{"compound": "ZnO (zinc oxide)", "system": "Cu_Zn–Na_Zn center, charge -1, spin 1/2, about Cs symmetry, nucleus: Zn with 4 O at 1.95 to 1.98 Å, 3.25 Å from the atom with the most spin, mean of 2 alike", "method": "r2SCAN on HSE06 geometries", "eQV_zz/h (⁶⁷Zn) [MHz]": 2.48, "N↑ − N↓ in the atom's Voronoi cell [electrons]": -0.001}
{"compound": "amorphous ternary oxide containing gallium and zinc in a mole ratio of 5 to 1", "system": "H atom (of a hydroxyl; nearest O at 0.993 and 1.68 Å; its O has Ga at 1.92 Å (which has 4 O), Ga at 1.95 Å (5 O)) at interstitial H (charge +1; as a hydroxyl; nearest metals Ga at 2.3 Å, Ga at 2.4 Å, Ga at 2.7 Å, Ga at 2.9 Å and Ga at 3.0 Å)", "method": "LAK on r2SCAN geometries", "remark": "such values missed their lab check, which had only other elements; a learned potential made the glass", "²H quadrupole coupling constant C_Q [MHz]": 0.207, "η (EFG)": 0.11}
{"compound": "Si2Cl6/Si-terminated NbSi2(10-12) with an I precoverage of 5.2 nm⁻²", "system": "cell cross-section 1.53 nm^2", "method": "rev-vdW-DF2", "remark": "this method missed its lab check on clean surfaces", "adsorption energy ΔE_ads (exothermic negative) [eV]": -0.58, "ΔE_ads relative to the clean surface (positive = weaker adsorption) [eV]": -0.06}
{"compound": "pristine (0001) facet of Co", "system": "ordered monolayer of the phosphonic acid C7H9O3P (R-PO(OH)2 → RPO3H* + ½ H2, R = benzyl), grafting density 3.81 molecules/nm², 2 per simulation cell", "method": "rev-vdW-DF2", "remark": "this kind of calculation missed its lab check; such tilts were far too large", "average tail tilt angle from the surface normal [deg]": 47.5}
{"compound": "TiO2 (rutile, P4₂/mnm, clean (110) surface)", "system": "ligand transfer O* + BF3 → O-BF2* + F*, which hands F to a top Ti atom (originally bonded to 5 O), 1.15 nm^2 surface supercell", "method": "r2SCAN+rVV10", "remark": "sensitive to the slab's thickness", "ΔZPE of adsorption before reaction [eV]": 0.06, "ZPE(product) − ZPE(separated reactants) [eV]": 0.03}
{"compound": "cubic AlAs (aluminum arsenide)", "space_group": "F-43m", "system": "tensile loading in the [221] direction, uniaxial stress state", "method": "r2SCAN meta-GGA", "transverse strain along [1-10] at 1% tensile strain [%]": -0.1, "transverse strain along [1-10] at 2.5% tensile strain [%]": -0.2, "transverse strain along [1-10] at 5% tensile strain [%]": -0.3, "transverse strain along [1-10] at 7.5% tensile strain [%]": -0.4, "transverse strain along [1-10] at 10% tensile strain [%]": -0.4, "transverse strain along [1-10] at 12.5% tensile strain [%]": -0.4}
{"compound": "m-zirconia", "system": "Hf_Zr–N_O center, charge +2, spin 1/2, on the O site with 3 Zr at a mean 2.09 Å, about C1 symmetry, nucleus: O with 3 Zr at 2.07 to 2.17 Å, 2.63 Å from the atom with the most spin", "method": "PBEsol on HSE06 geometries", "isotropic ¹⁷O HFCC [MHz]": -3.56, "axial component of the ¹⁷O hyperfine tensor, (A∥ − A_iso)/2 [MHz]": -5.95, "¹⁷O nuclear quadrupole coupling e²Qq/h [MHz]": 0.44, "N↑ − N↓ in the atom's Voronoi cell [electrons]": 0.040}
{"compound": "amorphous ZrF4", "system": "reaction Zr* + 4 F* + 2 SiI4(g) → Zr vacancy + ZrF2I2(g) + 2 SiFI3(g) at a top Zr atom (originally bonded to 6 F), 1.39 nm^2 surface supercell", "method": "ωB97M-V//r2SCAN+rVV10", "remark": "r2SCAN+rVV10 missed its lab check on which materials etch; one site of one small amorphous model", "total reaction energy per atom removed [eV]": 2.54}
{"compound": "Ga dangling bond with three N back-bonds plus an added F atom near the interface between Si3N4 and the polar faces of GaN", "system": "at a depth of 0.6 Å in GaN, measured from interface 1 between its Ga face (0001) and Si3N4", "method": "HISS", "remark": "one site in one model; a metastable level in HSE06; the glass itself may hold the carrier; a lower structure may be missing; the passivant also bonds to other atoms; the carrier is trapped on other atoms nearby; the same calculation in HSE06 missed its lab check", "trap energy E_T − E_V for the +1/0 transition, with respect to the GaN valence band [eV]": 0.93}
{"compound": "hexafluoroacetylacetone (enol) adsorbed on a free monolayer of h-BN", "system": "undissociated, 0.74 molecules/nm²", "method": "r2SCAN+rVV10", "E_def,surf [eV]": 0.01, "adsorbate deformation energy [eV]": 0.03, "adsorbate-slab interaction energy, excluding deformation energies [eV]": -0.64, "ΔE_c,nl on adsorption (nonlocal dispersion term) [eV]": -0.41}
{"compound": "amorphous hydrogenated silicon with 10 at.% hydrogen content (simulated as H12Si108)", "system": "reaction Si-H + H2S → Si-SH + H2 of one molecule with one Si-H bond, at one typical 1.5 Å bond, attacked Si bonded to 1 H and 3 Si, leaving H bonded to 1 Si", "method": "r2SCAN+rVV10", "remark": "barely checked against measurements; a learned potential made the glass; some cells of the glass have a lower form; probably about 0.2 eV too low, to judge by coupled cluster on molecules", "energy of the activated complex relative to the free gas and the bare glass [eV]": 1.90}
{"compound": "amorphous In-Ga-Zn-O (In:Ga:Zn = 1:1:4)", "system": "O atom (bonded to 1 Ga and 2 Zn; 2.90 Å from the defect) at an O vacancy with one H 3.6 Å away (charge -1; as H on metal; the missing O was bonded to 2 In and 2 Zn; the metals nearest to the vacant site are In at 1.8 Å, In at 2.1 Å, Zn at 2.3 Å, Zn at 2.4 Å and In at 3.5 Å)", "method": "r2SCAN meta-GGA", "remark": "such values missed their lab check; a learned potential made the glass; it may ionize in a larger cell; metals trap two of the electrons, and in HSE06 such forms are almost never as stable as charge +1", "oxygen-17 quadrupolar coupling C_Q [MHz]": 4.80, "η (EFG)": 0.47}
{"compound": "tetragonal WSi2 (tungsten disilicide)", "space_group": "I4/mmm", "system": "Ga_W center, element-rich limits at μ_i = μ_i(pure element) or where a vacancy formation energy reaches zero, other compounds neglected", "method": "r2SCAN meta-GGA", "remark": "not checked against measurements; may not be converged with the cell's size", "heat of solution of bulk gallium at the W-rich limit [eV]": 4.64, "heat of solution of bulk gallium at the Si-rich limit [eV]": 3.71}
{"compound": "amorphous In-Ga-Zn-O (In:Ga:Zn = 3:1:2)", "system": "O atom (bonded to 2 In, 1 Ga and 1 Zn; 3.07 Å from the defect) at an O vacancy with one H 2.1 Å away (charge -1; as H on metal; the missing O was bonded to 3 In; the metals nearest to the vacant site are In at 1.8 Å, In at 2.1 Å, In at 2.5 Å, In at 3.7 Å and In at 3.7 Å)", "method": "LAK on r2SCAN geometries", "remark": "such values missed their lab check; a learned potential made the glass; the structure isn't a minimum in HSE06; it may ionize in a larger cell; metals trap two of the electrons, and in HSE06 such forms are almost never as stable as charge +1", "oxygen-17 quadrupolar coupling C_Q [MHz]": -3.59}
{"compound": "B- and P-doped silica glass with B:P:Si = 3:2:14 (simulated as Si28B6P4O75)", "system": "reaction Si-O + HCl → Si-Cl + H-O of one molecule with one Si-O bond, attack at Si 4-fold coordinated by O, leaving O linked to 1 B and 1 Si with a 140° bond angle, one 1.6 Å bond chosen for low product energy", "method": "r2SCAN on r2SCAN+rVV10 geometries", "remark": "not checked against measurements; the glass is a bond-switching model", "ΔE(free molecule + empty glass → pre-reaction complex) [eV]": -0.14}
{"compound": "free sheet of graphene", "system": "one impact of a neutral 5 eV F atom, incident along the normal, aimed at a point 0.1 Å from the highest C atom, on a line that passes 0.10 Å from C at the top and 1.36 Å from C at the top, slab at 0 K, depths below the host's highest atom, negative above it", "method": "r2SCAN molecular dynamics", "remark": "one trajectory, not a mean", "projectile depth d(t = 1.1 fs) [Å]": -2.96, "projectile depth d(t = 8.9 fs) [Å]": -2.33, "projectile depth d(t = 16.7 fs) [Å]": -1.70, "projectile depth d(t = 24.7 fs) [Å]": -1.19, "projectile depth d(t = 32.6 fs) [Å]": -1.29, "projectile depth d(t = 53 fs) [Å]": -1.93}
{"compound": "β-Si3N4 (0001) surface without adsorbates", "system": "C atom (in C2F2; bonded to F and C, and to N of the surface) of reacted hexafluorobutadiene (split into C2F3 (on N and Si), C2F2 (on N and Si) and F (on Si)), at a coverage of 0.67/nm²", "method": "r2SCAN ΔSCF on r2SCAN+rVV10 geometries", "remark": "not checked against measurements; the surface is metastable, as it has a lower form; other products may be lower", "C 1s core-level shift (CLS) from the line of C with bonds to 2 F and to C in gas-phase C4F6 [eV]": -2.89, "initial-state C 1s binding energy shift with respect to C bound to 2 F and another C in gaseous C4F6 [eV]": -1.33, "relaxation contribution to the C 1s chemical shift, referenced to carbon bonded to 2 F and one C in the free C4F6 molecule [eV]": -1.56}
{"compound": "amorphous ternary oxide containing indium and gallium in a mole ratio of 2 to 1", "system": "In atom (bonded to 5 O and 1 H; to 6 O without the defect; 2.17 Å from the defect) at an O vacancy holding one H (charge +1; as H on metal; the missing O was bonded to 4 In; nearest metals In at 2.2 Å, In at 2.2 Å, In at 2.4 Å, In at 2.6 Å and In at 3.6 Å)", "method": "LAK on r2SCAN geometries", "remark": "such values missed their lab check, which had only other elements; a learned potential made the glass", "¹¹⁵In quadrupole coupling C_Q (eQV_zz/h) [MHz]": 259}
{"compound": "interphase-boundary diffusion of Sn along coincidence-matched Cu(111)/N-terminated WC-prototype TaN(0001)", "system": "4:3 lattice match, 30° rotation, strains of -0.6% and -0.6% in TaN", "method": "RPBE", "remark": "the same calculation in r2SCAN missed its lab check; an idealized interface", "total activation energy for diffusion along [-101] [eV]": 0.79, "total activation energy for diffusion along [1-21] [eV]": 0.79, "activation energy difference relative to bulk diffusion, along the easiest direction [eV]": -0.67, "activation energy in the easiest direction minus the bulk value, plus the segregation energy [eV]": -0.76}
{"compound": "wurtzite AlN with Mg on 12.5% of the cation sites and W on 4.17% of the cation sites", "system": "stress-free, one quasi-random Al40Mg6W2N48 cell, lowest unconstrained path found for polarization reversal in 48 formula units", "method": "HSE06 on r2SCAN+rVV10 geometries", "calculated bandgap energy (at the transition state) [eV]": 2.40}
{"compound": "cubic AlSc", "space_group": "Pm-3m", "system": "vacancy-mediated Y diffusion, substituting for Sc, as a complex with a vacant Sc site", "method": "r2SCAN meta-GGA", "Q_B(Y, TS) from Bader charge analysis [e]": 1.25, "local magnetic moment on Y in the transition state [μB]": 0, "relaxation volume at the saddle point [Å3]": 7.6, "nearest yttrium-aluminum distance at the transition state [Å]": 2.94, "nearest yttrium-scandium distance at the transition state [Å]": 3.23}
{"compound": "hexagonal Ti3SiC2 (titanium silicon carbide)", "space_group": "P6_3/mmc", "system": "vacancy-mediated Re diffusion, substituting for Si, as a complex with a vacant Si site", "method": "r2SCAN meta-GGA", "remark": "this method missed its lab check", "Q at fixed vacancy concentration [eV]": 1.13}
{"compound": "amorphous Ga-Zn oxide (Ga:Zn = 1:2)", "system": "Zn atom (bonded to 4 O; 2.59 Å from the defect) at interstitial H (charge -1; as H on metal; nearest metals Zn at 1.7 Å, Zn at 1.7 Å, Zn at 2.6 Å, Ga at 2.7 Å and Zn at 2.7 Å)", "method": "r2SCAN meta-GGA", "remark": "such values missed their lab check; a learned potential made the glass; usually not the lowest form at this charge; the sign means little, as η is near 1", "⁶⁷Zn C_Q [MHz]": -23.0, "η (EFG)": 0.99}
{"compound": "Hf0.5Zr0.5O2:Y (Pca2₁, 12.5% cation-site substitution, 3.12% of O sites vacant for charge balance)", "system": "uniform cation-plane-crossing switching path through Pbcm (oxygen crosses), (001) film, ε_biax = -2%, one quasirandom Hf14Zr14Y4O62 cell", "method": "r2SCAN meta-GGA", "remark": "not checked against measurements", "ferroelectric switching barrier [meV per formula unit]": 156.6, "end-point energy difference of the switching path (final minus initial) at fixed dopant arrangement [meV per formula unit]": 23.7, "half the switched polarization along c [μC cm⁻²]": 72.0}